| crystal | system | method | remark | 0 K thermochemical limit for the reaction [eV] |
|---|---|---|---|---|
| gas-phase negative ion formation via e⁻ + CH₃CF₃ → CH₃CF₂ + F⁻ | parent molecule: 1,1,1-trifluoroethane | CCSD(T)//ωB97X-D3(BJ) | not checked against measurements | 2.10 |